First-principles data

formula, space group, case, theory, result
cobalt nickel germanide Co₂NiGe₃, Pnma, "(011) face, slab: large", r²SCAN, hydrogen adsorption energy calculated with the r²SCAN functional -0.30 eV; chlorine adsorption energy calculated with the r²SCAN functional -1.04 eV; r²SCAN adsorption energy difference ΔE_H* − ΔE_Cl* 0.74 eV
Pd3Te2, P21/m, (001) surface, r²SCAN, hydrogen adsorption energy calculated with the r²SCAN functional 0.02 eV; r²SCAN adsorption energy of CO -0.88 eV; difference in adsorption energy (H minus CO) at the r2SCAN level 0.89 eV